Simulation summary

DFT (r2SCAN) gives Pᵢ in monoclinic Al₃N₄Y [Cm] (ordered phase of the alloy) (remark: the guest may have taken a host atom's site; this charge state isn't settled) a distance from the P atom to its nearest neighbour, N (charge +5) of 1.61 Å.